Calculated properties

compound & case & functional & remark & result \\
\hline
COH adsorbed on Ru(10-15) & - & optB88-vdW//rev-vdW-DF2 & the same calculation in rev-vdW-DF2 missed its lab check & formation energy w.r.t. CH4(g) + H2O(g) + H2(g) 1.03 eV \\
amorphous In-Ga-Zn-O (In:Ga:Zn = 2:1:3) & Zn atom (bonded to 4 O and 1 H; to 5 O without the defect; 1.84 Å from the defect) at an O vacancy holding one H (charge +1; as H on metal; the missing O was bonded to 1 In and 2 Zn; nearest metals Zn at 2.0 Å, Zn at 2.2 Å, In at 2.5 Å, Zn at 3.0 Å and In at 3.1 Å) & LAK on r²SCAN geometries & such values missed their lab check; a learned potential made the glass; the sign means little, as η is near 1 & nuclear quadrupole coupling constant C_Q of ⁶⁷Zn 22.9 MHz \\
gaseous Cu(NMe2) & name: (dimethylamido)copper & CCSD(T)//ωB97X-D3(BJ) & not checked against measurements; a structure keeps a stray imaginary mode & ionization energy (adiabatic) 6.81 eV \\
melt-quenched amorphous InGaZnO4 (quench rate 270 K/ps) & In atom (with a share of the trapped electrons; neighbours O at 2.07, 2.30 and 2.56 Å; H at 2.07 Å; nearest metal In at 2.84 Å; 1.93 Å from the defect) at an O vacancy holding one H (charge -1; as H on metal; the missing O was bonded to 2 In and 1 Zn; nearest metals In at 1.9 Å, In at 2.0 Å, In at 2.6 Å, Ga at 3.2 Å and Ga at 3.3 Å) & LAK on r²SCAN geometries & such values missed their lab check, which had only other elements; a learned potential made the glass; metals trap two of the electrons, and in HSE06 such forms are almost never as stable as charge +1; includes a lasting rearrangement of the glass & ¹¹⁵In NMR quadrupolar coupling parameter C_Q -487 MHz; η_Q 0.16 \\
corundum (alumina) & Fe atom occupying an Al lattice site, charge +1, spin 1, about C1 symmetry, nucleus: O with 3 Al at 1.88 to 2.02 Å and 1 Fe at 1.90 Å, 1.9 Å from the atom with the most spin & hybrid DFT (HSE06) & - & ¹⁷O principal hyperfine coupling constant (smallest in magnitude) -2.20 MHz; intermediate-magnitude principal value of the ¹⁷O hyperfine tensor 6.78 MHz; ¹⁷O HFC principal value A_ii (greatest in magnitude) -7.69 MHz; core spin-polarisation contribution to A_iso(¹⁷O) -1.38 MHz \\
adsorbed HfBr4 on the hydroxylated (-111) surface of monoclinic ZrO2, with 4.5 bridging OH groups per nm² & molecularly adsorbed at 0.75 per nm² & r²SCAN+rVV10 & a bond of the surface opens & net charge of the adsorbed species by Bader partitioning -0.13 e; adsorbate-induced shift of the vacuum level 1.24 eV \\
surface decomposition of CH2CHCHCH* to CHCHCHCH* + H* on the Al termination of θ-CuAl2(001) & - & optB88-vdW//rev-vdW-DF2 & the same calculation in rev-vdW-DF2 missed its lab check & intrinsic activation energy of the surface step, from the adsorbed reactant 1.31 eV \\
otherwise H-covered Si(110) & reaction SiH3CH3(g) → SiH3* + CH3* (dissociative adsorption) at two bonded surface atoms (bare Si and bare Si), 1.25 nm² cell & rev-vdW-DF2//r²SCAN+rVV10 & not checked against measurements & reactant adsorption energy (negative if bound) -0.48 eV; reaction energy from separated reactants to product -2.13 eV \\